Computed values

* a-InGaZnO4 model prepared by cooling at 3 K/ps, O atom (bonded to 2 Ga and 1 Zn; 3.72 Å from the defect) at an O vacancy holding two H (charge +2; as one H on metal and a hydroxyl; the missing O was bonded to 2 In, 1 Ga and 1 Zn; nearest metals Ga at 1.9 Å, Zn at 2.1 Å, In at 2.3 Å, In at 2.5 Å and Zn at 3.3 Å): r²SCAN (remark: not checked against measurements; a learned potential made the glass; without the cell's charged background, about 0.2 eV higher per unit of positive charge; with the core hole its sign may differ) O 1s binding energy shift without final-state effects, relative to the O average in the defect-free film 0.11 eV, O 1s BE shift (initial state only, same atom, defective minus pristine) 0.08 eV